compound; symmetry; method; result; experiment
MgZn₄Se₅; #119; SCAN; hole mass (harmonic mean over directions) 0.336 m_e; -
Na3As-type sodium antimonide; -; DFT (r2SCAN); computed smallest direct gap 0.995 eV; band gap = 1.1 eV (hexagonal, Na3As type, n-type)